[DFT (PBEsol)] YScTe (P4/nmm, No. 129): resistivity times mean free path, ρλ (along c) = 19.89 10⁻¹⁶ Ω m², Poisson's ratio (Hill average) = 0.287, longitudinal speed of sound in a polycrystal = 4.566 km/s, transverse speed of sound in a polycrystal = 2.497 km/s, elastic Debye temperature = 286.9 K
[DFT (PBEsol)] Hf2PdAg3 (P4mm, No. 99): resistivity times mean free path, ρλ (along c) = 72.28 10⁻¹⁶ Ω m²
[r2SCAN meta-GGA] Ga2Al (P4/mmm, No. 123): resistivity times mean free path, ρλ (along c) = 6.361 10⁻¹⁶ Ω m²
[DFT (PBEsol)] ScCo2Si2 (I4/mmm): resistivity times mean free path, ρλ (along c) = 10.15 10⁻¹⁶ Ω m²
[SG4] Ba2ZnAu (P3m1, No. 156): resistivity times mean free path, ρλ (along c) = 18.14 10⁻¹⁶ Ω m²
[r2SCAN meta-GGA] Hf2AlC (R-3m): resistivity times mean free path, ρλ (along c) = 65.92 10⁻¹⁶ Ω m²
[r2SCAN meta-GGA] Ta2Au (I4/mcm, No. 140), lattice fixed to that of Zr2Au: resistivity times mean free path, ρλ (along c) = 9.942 10⁻¹⁶ Ω m²
[r2SCAN meta-GGA] CaYTiPt2 (I-4m2): resistivity times mean free path, ρλ (along c) = 16.73 10⁻¹⁶ Ω m²
[DFT (PBEsol)] Pd2AuAgSn (P3m1, No. 156), lattice fixed to that of Pd2AuInSn: resistivity times mean free path, ρλ (along c) = 14.10 10⁻¹⁶ Ω m²
[DFT (PBEsol)] Ag2Ni2AsP (P4mm, No. 99), lattice fixed to that of Rh2Ni2AsP: resistivity times mean free path, ρλ (along c) = 9.459 10⁻¹⁶ Ω m²
[r2SCAN meta-GGA] CaCo2SiP (I4mm, No. 107): resistivity times mean free path, ρλ (along c) = 13.79 10⁻¹⁶ Ω m²
[DFT (PBEsol)] TaNiP (P63/mmc, No. 194), lattice fixed to that of HfNiP: resistivity times mean free path, ρλ (along c) = 31.77 10⁻¹⁶ Ω m²
[r2SCAN meta-GGA] ScHfAl (P4/nmm, No. 129): resistivity times mean free path, ρλ (along c) = 24.41 10⁻¹⁶ Ω m²
[r2SCAN meta-GGA] LaPt4Ag (P-6m2): resistivity times mean free path, ρλ (along c) = 16.60 10⁻¹⁶ Ω m²
[DFT (PBEsol)] CdAg (I41/amd, No. 141): resistivity times mean free path, ρλ (along c) = 10.16 10⁻¹⁶ Ω m²
[DFT (PBEsol)] PdPtGe (P4/nmm, No. 129), lattice fixed to that of PdNiGe: resistivity times mean free path, ρλ (along c) = 44.22 10⁻¹⁶ Ω m²